Calculated properties

a polar o-phase (Pca21) HfO2 (101) film with 8 layers of metal ions and vacuum on both sides (polar axis c, with 3 H2O taken up on each face and 1 × (H⁺ taken off on the positive face and H⁺ added on the negative face) per 36 Å² cell) was studied in PBEsol on r²SCAN+rVV10 geometries (remark: not checked against measurements), where its surface energy γ (mean of both faces, relative to the crystal and free H2O at 0 K) equals -0.2 J/m^2, its E − E_ref (ref.: bulk monoclinic P21/c with isolated H2O at 0 K) equals 5.5 meV per cation, its E_rel of the parent crystal (reference: bulk monoclinic P21/c) equals 60.0 meV per cation and its H2O adsorption energy per cell relative to the bare film (negative = favorable) equals -9.822 eV.